tetragonal La2PSe in P4/mmm by LDA => lowest optical phonon frequency at Γ (imaginary shown as negative) 83.90 cm⁻¹
orthorhombic HfSc2Te4 in Cmmm, (001) in-plane biaxial strain of +2% by rev-vdW-DF2 => lowest optical phonon frequency at Γ (imaginary shown as negative) 23.64 cm⁻¹
zinc-blende GaAs, under +2.25% shear between [001] and [110] by HSE06 => lowest optical phonon frequency at Γ (imaginary shown as negative) 264.2 cm⁻¹
B20 MnSi in P213, (001) in-plane biaxial strain of +2.25% by PET-OMat-S (machine-learned potential) => lowest optical phonon frequency at Γ (imaginary shown as negative) 186.3 cm⁻¹
cubic TaCrSrBaO6 in F-43m, at 4 GPa by r²SCAN (remark: not the ground state) => lowest optical phonon frequency at Γ (imaginary shown as negative) 85.63 cm⁻¹
In4As3Bi in P-43m by r²SCAN => lowest optical phonon frequency at Γ (imaginary shown as negative) 40.45 cm⁻¹
IrSb in P63/mmc, +1.2% uniaxial strain along [1-100] by r²SCAN => lowest optical phonon frequency at Γ (imaginary shown as negative) 41.09 cm⁻¹
monoclinic NbY2KO6 in C2/m by PBEsol => lowest optical phonon frequency at Γ (imaginary shown as negative) 97.87 cm⁻¹, average ε∞ 4.149, mean long-wavelength refractive index 2.037
cubic Zn4MoTi in F-43m by SevenNet-0 (machine-learned potential) => lowest optical phonon frequency at Γ (imaginary shown as negative) 54.98 cm⁻¹
monoclinic Sr2P2O7 in C2/m, under +1.12% shear between [001] and [010] by r2SCAN+D4 => lowest optical phonon frequency at Γ (imaginary shown as negative) 43.91 cm⁻¹, average ε∞ 2.575, mean long-wavelength refractive index 1.605
hexagonal-diamond Ge, under +4.5% shear between [0001] and [11-20] by r²SCAN => lowest optical phonon frequency at Γ (imaginary shown as negative) 58.15 cm⁻¹
monoclinic In2Li2Se3Te in C2 by r2SCAN+D3(BJ)-ATM => lowest optical phonon frequency at Γ (imaginary shown as negative) 57.42 cm⁻¹, average ε∞ 5.706, mean long-wavelength refractive index 2.389